Calculated properties

r²SCAN gives cubic NbWFe4 in No. 216 a 4d-projected electron count per Nb site in the occupied bands of 4.4, a mean energy of the filled niobium 4d states measured from the Fermi level of -2.45 eV, a 5d-projected electron count per W site in the occupied bands of 5.1, a mean energy of the filled tungsten 5d states measured from the Fermi level of -2.32 eV, a 3d-projected electron count per Fe site in the occupied bands of 6.7 and a mean energy of the filled iron 3d states measured from the Fermi level of -2.73 eV.
r2SCAN+rVV10 gives triclinic C10H12Cl2CuN4O2 in No. 2 a 3d-projected electron count per Cu site in the occupied bands of 9.3, a band center ε_3d − E_VBM of occupied Cu states of -2.20 eV, a 2p-projected electron count per C site in the occupied bands of 2.5, a band center ε_2p − E_VBM of occupied C states of -5.77 eV, a 2p-projected electron count per O site in the occupied bands of 4.1 and a band center ε_2p − E_VBM of occupied O states of -4.97 eV.